Calculated properties

Sc2IrCoGa4 [Amm2] | PET-OMat-S (machine-learned potential) | arithmetic mean of the Voigt and Reuss shear moduli 37.08 GPa | Young's modulus (Voigt–Reuss–Hill average) 100.1 GPa | isotropic Poisson ratio (VRH) 0.349 | longitudinal wave velocity of the polycrystalline aggregate 4.527 km/s | isotropic aggregate V_S 2.179 km/s | Debye temperature derived from elastic moduli 286.6 K
SnS [P4/nmm], (001) surface, 23.0 Å film | HISS+SOC (remark: doubtful: it includes the strain energy of another functional's geometry) | surface formation energy -0.24 J m⁻²
Al12Si [Im-3], (001) surface, 3.8 Å film | r2SCAN meta-GGA | calculated band-gap energy 0.00 eV
ScIrCoIn [F-43m], neutral Sc-on-In antisite, 32-atom cell | HSE06 hybrid DFT (remark: doubtful) | density of states within about 0.4 eV of the Fermi energy 0.208 states/eV per atom
CsMnVCl6 [P312], (11-20) surface, 6.3 Å film | WC | valence band maximum below the vacuum level 5.48 eV
CsAuTe2Se [C2/c], (110) surface, 11.6 Å film | EV93 | valence band maximum below the vacuum level 3.56 eV
V5Al2 [C2/m], (100) surface, 13.7 Å film | r2SCAN meta-GGA | surface formation energy 2.60 J m⁻²
Heusler MnFe2Si, substitutional indium on the iron site, 12.5% In | DFT (PBEsol) | unit-cell edge length a 5.654 angstrom | mean dopant–neighbour distance over the 8 closest atoms 2.573 angstrom | relative change in mean atomic volume 7.481 %
Nb3W2Mo [P4mm] | DFT (PBEsol) | bulk modulus 241 GPa
Ba2CoPtO6 [I4/mmm] | WC (remark: not the ground state) | density of states within about 0.4 eV of the Fermi energy 0.622 states/eV per atom | spin polarisation in the vicinity of the Fermi level -67.09 % | maximum spin magnetic moment on a single atom 2.750 Bohr magnetons
MoVTe4 [Cm], nanosheet, 1 layer | rVV10 | E_f -0.09 eV per atom
TaSn4Se10 [P-3m1], neutral Sn vacancy (site 2 of 2), 45-atom cell, from the pure elements | optB88-vdW (remark: doubtful: it includes the strain energy of another functional's geometry) | defect formation enthalpy ΔH_f 2.26 eV
KIrS2 [P-3m1], (11-20) surface, 7.3 Å film | MS-PBEl | electron affinity (EA) 2.69 eV
WMo3 [Fm-3m], (110) surface, 6.7 Å film | MS1 (remark: doubtful: it includes the strain energy of another functional's geometry) | surface formation energy 3.28 J m⁻²
Zr2PdPtGe2 [Pmc21] | MACE-MPA-0 (machine-learned potential) | E_f -0.96 eV per atom
TiCo2Pt [P42/mmc], Zr substituting for Ti, 1 in 8 | v2-sregTM | density of states within about 0.4 eV of the Fermi energy 0.699 states/eV per atom | spin polarisation in the vicinity of the Fermi level -56.61 % | cell spin magnetic moment 13.95 Bohr magnetons | maximum spin magnetic moment on a single atom 1.181 Bohr magnetons
fluorite-type purple plague, substitutional zinc on the aluminum site, 1 in 16 | PBEsol+D3 | substitution energy 0.44 eV
BeHg4Te5 [Cm] | r2SCAN meta-GGA | unit-cell edge length a 7.808 angstrom | b-axis lattice constant 4.539 angstrom | unit-cell parameter c 18.80 angstrom | calculated density 7.294 g/cm^3 | average nearest-neighbour interatomic distance 2.720 angstrom | average bond length from Hg to its 4 closest atoms 2.822 angstrom
CdGa5Al5O16 [Cm], neutral gallium monovacancy (site 1 of 4), 27-atom cell | vdW-DF-cx | cell spin magnetic moment 3.001 Bohr magnetons | maximum spin magnetic moment on a single atom 0.462 Bohr magnetons
InAl5As4Sb2 [P3m1], Hg substituting for Al (site 4 of 5), 1 in 20 | revM11 (remark: doubtful) | calculated width of the largest electronic gap close to E_F 1.667 eV | cell spin magnetic moment 0.000 Bohr magnetons | maximum spin magnetic moment on a single atom 0.000 Bohr magnetons
In2AlAs3 [P1], Zn substituting for In (site 1 of 4), 1 in 12 | PET-OMAD-S (machine-learned potential) | substitution energy 0.26 eV
AuAgSn2 [P2_1/m], (010) surface, 4.3 Å film | DFT (PBEsol) | surface formation energy 0.67 J m⁻²
Tl4InBr5 [I4/m], (100) surface, 20.7 Å film | r2SCAN meta-GGA | valence band maximum below the vacuum level 5.32 eV
Sc4Rh2CuZn [R-3m] | r2SCAN meta-GGA | unit-cell edge length a 4.592 angstrom | unit-cell parameter c 22.50 angstrom